{"formula": "intermetallic FeCoNi₂", "sg": "P4/mmm", "case": "neutral Fe antisite on the Co site, periodic cell with 32 atoms", "xc": "DFT (PBEsol)", "mean radial shift ⟨Δr⟩ of the defect's first neighbours (negative if inward) [Å]": 0.010, "maximum host-atom displacement [Å]": 0.024}
{"formula": "MgGa2SnO6", "sg": "R3", "case": "neutral Mg vacancy, 40-atom cell", "xc": "r2SCAN meta-GGA", "mean radial shift ⟨Δr⟩ of the defect's first neighbours (negative if inward) [Å]": 0.123, "maximum host-atom displacement [Å]": 0.257}